Simulation summary

At the rev-vdW-DF2 level, the band of the antisymmetric C-H stretch of CH3 bonded to N (the highest in wavenumber of 3 such; 2 modes per cell) at the reacting site after the step N-H* + Hf(NMe2)4 → N-Hf(NMe2)3* + HNMe2 on amorphous Si<sub>3</sub>N<sub>4</sub> with surface NH<sub>2</sub> (4.3 nm⁻²) and NH (4.3 nm⁻²) (in-plane cell area of 1.2 nm²) (remark: one small patch, and a learned potential made the glass; the product may have lower forms) shows a mean bond distance of the stretching bonds of 1.099 Å.
At the r²SCAN+rVV10 level, the band of the O-H stretch of hydrogen-bonded OH bonded to Ga (one mode per cell) at the reacting site after the step O-H* + O-AlMe2* → (O)2AlMe* + CH4 (earlier: AlMe3 monomer binds at O-H and loses Me as CH4) on amorphous InGaZnO<sub>4</sub> surface carrying 6.9 × 10¹⁴ OH/cm² (in-plane cell area of 1.2 nm²) (remark: one small patch, and a learned potential made the glass; the product may have lower forms) shows a mean bond distance of the stretching bonds of 0.969 Å and a H···O hydrogen bond distance of 2.18 Å.
At the rev-vdW-DF2 level, the band of the Hf-O stretch of OH bonded to Hf (mixed with the bend of OH bonded to Hf; the 2nd highest in wavenumber of 3 such; one mode per cell) at the reacting site before the step Hf-O-H* + ZnEt2 → Hf-O-ZnEt* + C2H6 (earlier: HfCl4 binds at O-H and loses Cl as HCl, then H2O replaces the grafted group's Cl with OH, releasing HCl (three times)) on Q³ α-cristobalite SiO<sub>2</sub>(101) surface (4.9 SiOH nm⁻²) (in-plane cell area of 1.6 nm²) shows a mean bond distance of the stretching bonds of 1.998 Å.
At the rev-vdW-DF2 level, the band of the symmetric Ru-C stretch of CH3 bonded to three Ru (one mode per cell) at the reacting site before the step Me* → CH2* + H* (earlier: Me is adsorbed alone) on pristine Ru(0001) (in-plane cell area of 1.0 nm²) shows a mean bond distance of the stretching bonds of 2.289 Å.